{"formula": "gaseous HfF4(OH2)⁻", "case": "doublet, in loosely held pieces, anion of: aquatetrafluorohafnium", "xc": "ωB97X-D3(BJ)", "ZPE correction [eV]": 0.854, "ω_min (harmonic) [cm-1]": 26, "harmonic wavenumber of the highest-frequency mode [cm-1]": 3815}
{"formula": "gaseous GeMe3(SiMe3)", "case": "name: trimethyl(trimethylsilyl)germane", "xc": "ωB97X-D3(BJ)", "ZPE correction [eV]": 6.050}
{"formula": "gaseous Ru(allyl)Br⁻", "case": "doublet, anion of: (allyl)bromoruthenium", "xc": "ωB97X-D3(BJ)", "ZPE correction [eV]": 1.904}
{"formula": "gaseous WHF4⁻", "case": "triplet, anion of: tetrafluorohydridotungsten", "xc": "ωB97X-D3(BJ)", "ZPE correction [eV]": 0.355, "ω_min (harmonic) [cm-1]": 127, "harmonic wavenumber of the highest-frequency mode [cm-1]": 2047}